DFT results

Calculations on Hg5As2I4 [P2_1] with r²SCAN+rVV10 yield an enthalpy of formation of -0.23 eV/atom.
With DFT-r2SCAN, we obtain for VBe2O3F3 [C2] (remark: without LO-TO splitting) a maximum zone-center phonon frequency (no LO-TO splitting) of 1052 cm^-1.
With the Bethe-Salpeter equation (on r²SCAN's bands), we obtain for Tl2BrF [I4/mcm] a BSE binding energy of the lowest singlet exciton of 0.283 eV, a splitting between the lowest singlet and the lowest bright exciton of 0.000 meV, a first bright exciton's total oscillator strength of 0.34 per nm³ and a singlet–triplet energy gap ΔE_ST of 85.6 meV.
Calculations on SnCuHoCl6 [R3] with DFT-r2SCAN yield a static relative permittivity of 12.5.